DFT results

Antimony on the germanium site in germanium(IV) nitride [P31c] (multiplicity 6, Wyckoff letter c, fractional position 0.08, 0.51, 0) was studied in HSE, where its transition level above valence band (+1/-1) equals 3.18 eV and its transition level below conduction band (+1/-1) equals 0.61 eV. Within DD-RSH-CAM, the hydrogen interstitial in TiGeO4 [P21/c] (remark: further charges may be stable) is found to have a transition level above valence band (+1/0) of 3.40 eV and a transition level below conduction band (+1/0) of 0.83 eV. Within HSE, N on O's site in HfZrO4 [P-1] (site 2i at 0.43 0.17 0.34) (remark: further charges may be stable) is found to have a transition level above valence band (+3/+2) of 1.55 eV, a transition level below conduction band (+3/+2) of 3.88 eV, a transition level above valence band (+2/+1) of 1.61 eV, a transition level below conduction band (+2/+1) of 3.82 eV, a transition level above valence band (+1/0) of 1.91 eV and a transition level below conduction band (+1/0) of 3.52 eV. Co on Ga's site in AgGaS2 [Pna21] was studied in DD-RSH-CAM, where its transition level above valence band (0/-1) equals 0.24 eV and its transition level below conduction band (0/-1) equals 2.71 eV. Within r2SCAN+rVV10 with HSE06 band edges, manganese on the tantalum site in Tl3Cu3Ta2S8 [C2] (remark: further charges may be stable) is found to have a transition level above valence band (-2/-3) of 1.74 eV and a transition level below conduction band (-2/-3) of 0.88 eV. Within DD-RSH-CAM, interstitial H in GeSiO4 [P3121] is found to have a transition level above valence band (+1/-1) of 6.61 eV and a transition level below conduction band (+1/-1) of 2.73 eV. Within HSE, interstitial H in CsTaB2O6 [Pmn21] is found to have a transition level above valence band (+1/-1) of 3.95 eV and a transition level below conduction band (+1/-1) of 0.99 eV. Tungsten on the niobium site in Au3NbTe4 [P-43m] was studied in r2SCAN+rVV10 with HSE06 band edges, where its transition level above valence band (+1/0) equals 0.96 eV, its transition level below conduction band (+1/0) equals 0.61 eV, its transition level above valence band (0/-1) equals 1.32 eV and its transition level below conduction band (0/-1) equals 0.26 eV. An oxygen vacancy in ordered Hf0.875Zr0.125O2 [P-1] (Wyckoff position 2i (0.24, 0.95, 0.36)) was studied in r2SCAN with HSE06 band edges (remark: further charges may be stable), where its transition level above valence band (+2/+1) equals 3.43 eV, its transition level below conduction band (+2/+1) equals 2.15 eV, its transition level above valence band (+1/0) equals 4.04 eV and its transition level below conduction band (+1/0) equals 1.54 eV. A phosphorus-on-indium antisite in ordered InAs0.5P0.5 [I-42d] was studied in r2SCAN+rVV10 with HSE06 band edges, where its transition level above valence band (+2/+1) equals 0.62 eV, its transition level below conduction band (+2/+1) equals 0.28 eV, its transition level above valence band (+1/0) equals 0.78 eV and its transition level below conduction band (+1/0) equals 0.13 eV. Within r2SCAN with HSE06 band edges, bromine on the selenium site in RuMo2Se4 [P-1] (Wyckoff position 2i (0.28, 0.79, 0.78)) is found to have a transition level above valence band (+1/0) of 0.88 eV and a transition level below conduction band (+1/0) of 0.03 eV. Within r2SCAN with HSE06 band edges, a sulfur-on-silicon antisite in calcium thiosilicate [Pnma] is found to have a transition level above valence band (+2/+1) of 0.84 eV, a transition level below conduction band (+2/+1) of 3.42 eV, a transition level above valence band (+1/0) of 1.21 eV, a transition level below conduction band (+1/0) of 3.04 eV, a transition level above valence band (0/-1) of 2.24 eV and a transition level below conduction band (0/-1) of 2.01 eV. Magnesium on the bismuth site in rhombohedral bismuth(III) telluride [R-3m] was studied in r2SCAN+rVV10 with HSE06 band edges, where its transition level above valence band (0/-1) equals 0.00 eV and its transition level below conduction band (0/-1) equals 0.85 eV. Within r2SCAN+rVV10 with HSE06 band edges, N on Se's site in Mg4Se3S [Pmn21] (site 4b at 0.25 0.33 0.12) is found to have a transition level above valence band (0/-1) of 0.81 eV and a transition level below conduction band (0/-1) of 3.05 eV. Within DD-RSH-CAM, a sulfur vacancy in Ag3NbS4 [P-43m] is found to have a transition level above valence band (+1/0) of 0.19 eV, a transition level below conduction band (+1/0) of 3.20 eV, a transition level above valence band (0/-1) of 3.02 eV and a transition level below conduction band (0/-1) of 0.37 eV. The arsenic interstitial in h-boron nitride [P63/mmc] was studied in HSE, where its transition level above valence band (+2/+1) equals 0.56 eV, its transition level below conduction band (+2/+1) equals 4.96 eV, its transition level above valence band (+1/0) equals 2.27 eV, its transition level below conduction band (+1/0) equals 3.25 eV, its transition level above valence band (0/-1) equals 3.15 eV and its transition level below conduction band (0/-1) equals 2.37 eV.